DFT (r2SCAN) run on W3MoSi2 (Fmm2) finished: distance from W to its farthest first-shell neighbor = 3.183 Å
DFT (r2SCAN) run on TaNbW2 (Pmmm) finished: distance from W to its farthest first-shell neighbor = 2.802 Å
DFT (r2SCAN) run on Bi2WO6 (C2/m), -4.5% axial strain in the [010] direction finished: distance from W to its farthest first-shell neighbor = 2.311 Å, average transverse strain = 2.000 %
DFT (r2SCAN) run on WAlO4 (Immm), external pressure of 10 GPa (remark: doubtful: the cells may differ in a second way, such as a distortion that only some of them made, so their differences needn't come from the stated change) finished: distance from W to its farthest first-shell neighbor = 2.046 Å, volume change = -4.331 %
DFT (r2SCAN) run on Zr2Mo3WO16 (P1) finished: distance from W to its farthest first-shell neighbor = 2.050 Å
DFT (r2SCAN) run on W4IrPt3 (Fmm2), -0.8% axial strain in the [010] direction finished: distance from W to its farthest first-shell neighbor = 2.852 Å, average transverse strain = 0.200 %
DFT (r2SCAN) run on Zr2W2N3 (C2/m), +1.6% axial strain in the [100] direction finished: distance from W to its farthest first-shell neighbor = 2.158 Å, average transverse strain = -0.464 %
DFT (r2SCAN) run on TaW3Mo4Ru4Pt4 (Immm), biaxial ε∥ = -4.5%, (001) plane finished: distance from W to its farthest first-shell neighbor = 2.788 Å, (001) out-of-plane strain = 4.317 %
DFT (r2SCAN) run on NbW5Mo (Fmm2), biaxial ε∥ = -2%, (010) plane finished: distance from W to its farthest first-shell neighbor = 3.225 Å, (010) out-of-plane strain = 1.677 %
DFT-PBEsol run on WIrCo2 (Cmcm) finished: distance from W to its farthest first-shell neighbor = 2.674 Å
DFT-PBEsol run on monoclinic WO3 (P21/c), +1.5% biaxial strain in the (010) plane finished: distance from W to its farthest first-shell neighbor = 2.119 Å, (010) out-of-plane strain = -0.245 %
r2SCAN+D3(BJ) run on TaW3Se8 (Imm2) finished: distance from W to its farthest first-shell neighbor = 2.543 Å
DFT (r2SCAN) run on Ta3NbW2Ag2 (Pmm2), at 3 GPa finished: distance from W to its farthest first-shell neighbor = 2.756 Å, volume change = -1.502 %
DFT (r2SCAN) run on Nb2MoWPt2Al10 (Fmm2) finished: distance from W to its farthest first-shell neighbor = 2.931 Å
DFT (r2SCAN) run on MoW6 (C2/m), at 12 GPa finished: distance from W to its farthest first-shell neighbor = 2.719 Å, volume change = -3.489 %
DFT (r2SCAN) run on MoWSb3 (Cm), external pressure of 4 GPa finished: distance from W to its farthest first-shell neighbor = 2.907 Å, volume change = -3.201 %